First-principles data

According to PBEsol, Zr2TiRuN4 in P21/m has a cell volume per atom of 10.5 Å³/atom.

At the LDA level, Y2CuGa in P4/mmm shows a computed energy band gap of 0.00 eV.

According to PBEsol, a 2D sheet of ordered BiSbS1.5Te1.5 has an E_vac − E_VBM of 5.08 eV.

According to r2SCAN, CoAu2AgIn in P3m1 has a unit-cell edge length a of 4.438 angstrom, a unit cell dimension c of 5.540 angstrom, a ρ_calc of 11.87 g/cm3, an average nearest-neighbor distance of 2.668 angstrom and a minimum nearest-neighbour distance of 2.587 angstrom.

According to PBEsol, the (1 1 0) surface of ZrCu2Zn in Fm-3m (film thickness 8.7 Å) has a DOS within ~0.2 eV of E_F of 0.448 states/eV per atom.

According to r2SCAN, Ir8Al7Co in Fd-3m (two solute atoms far from each other) (remark: doubtful) has a pair binding energy (negative = bound) of 0.380 eV.

At the PBEsol level, an indium atom occupying a manganese lattice site (InMn) (next to 4 Co and 4 Mn) in XA-type Mn2CoGa (1 of 16 replaced) (remark: doubtful) shows a unit-cell edge length a of 5.714 angstrom, an average distance from the dopant site to its 8 nearest neighbors of 2.541 angstrom and a change in average atomic volume of 2.708 %.

According to r2SCAN, Al substituting for Ga (next to 4 As) in InGa4P2As3 in I-4m2 (1 in 20) has a unit-cell edge length a of 4.004 angstrom, a unit cell dimension c of 28.45 angstrom, an average distance from the dopant site to its 4 nearest neighbors of 2.453 angstrom and a change in average atomic volume of 0.035 %.

At the HSE03 level, a zirconium atom occupying a silver lattice site (ZrAg) in AgBC4N4 in P-43m (1 of 4 replaced) shows a computed widest gap in the density of states around E_F of 3.452 eV, a total magnetization of the cell of 1 μB and a highest spin moment of any atom of 0.505 μB.

At the MGGAC level, a slab model of the (10-10) surface of Mg5Bi (approximately 8 Å in thickness, {11-20}-oriented in the parent hexagonal frame, indium in place of the outermost magnesium) (remark: doubtful) shows a DOS within ~0.2 eV of E_F of 0.317 states/eV per atom.

According to r2SCAN, a gallium atom occupying a germanium lattice site (GaGe) (site 4 of 6) in Ge5Si in C2 (1 of 40 replaced) has a unit-cell edge length a of 8.354 angstrom, a b-axis lattice constant of 8.355 angstrom, a unit cell dimension c of 7.024 angstrom, an average distance from the dopant site to its 4 nearest neighbors of 2.487 angstrom and a change in average atomic volume of 0.043 %.

According to HSE06, a gold atom occupying a molybdenum lattice site (AuMo) in Zn2Mo3O8 in P63mc (1 of 6 replaced) (remark: doubtful: the cells may differ in a second way, such as a distortion that only some of them made, so their differences needn't come from the stated change) has a substitution energy of 7.19 eV.

According to LDA, a neutral vacancy on the boron sublattice (VB) in NbBSe in R-3m (supercell of 24 atoms) has a DOS within ~0.4 eV of E_F of 0.310 states/eV per atom.

At the optPBE-vdW level, orthorhombic MnAl6 shows a DOS within ~0.4 eV of E_F of 0.346 states/eV per atom.

At the PET-OMAD-S (machine-learned potential) level, ordered Ta1.5Nb2.5C3Si in P3m1 shows a K_0 of 233 GPa.

At the r2SCAN level, SrFeRhAs2 in I-4m2 shows a DOS within ~0.2 eV of E_F of 0.412 states/eV per atom.